First-principles data

compound; system; theory; remark; quadrupole coupling C_Q of ¹¹⁵In [MHz]
amorphous InGaZnO4 generated with a cooling rate of 3 K/ps; "In atom (bonded to 6 O; 2.81 Å from the defect) at an O vacancy holding two H (charge +2; as one H on metal and a hydroxyl; the missing O was bonded to 3 Ga; nearest metals Ga at 1.6 Å, Ga at 2.1 Å, Ga at 2.7 Å, Ga at 2.9 Å and In at 3.4 Å)"; LAK on r2SCAN geometries; "such values missed their lab check, which had only other elements; a learned potential made the glass; includes a lasting rearrangement of the glass"; -176